First-principles data

r2SCAN meta-GGA predicts that O_i (q = 0) in W3TaSi8 (P4/mmm) (24-atom supercell) has a maximum displacement of a host atom from its unrelaxed position of 0.214 angstrom.

DFT (PBE) predicts that N_O (site 4 of 4) in V2NbTaO10 (P4) (sublattice concentration 1/20) (remark: doubtful) has a total magnetic moment per cell of 1 μ_B and a largest on-site spin moment of 0.812 μ_B.

rev-vdW-DF2 predicts that a neutral Te vacancy (next to 3 Sb) in ScGe2SbTe5 (P3m1) (36-atom cell) has a calculated largest gap near E_F of 0.262 eV and a calculated electronic gap between occupied and empty levels of 0.000 eV.

DFT (PBE) gives a neutral O interstitial in LaIrSi3 (I4mm) (25-atom cell) an electronic density of states near the Fermi level (within about 0.4 eV) of 0.300 states/eV per atom.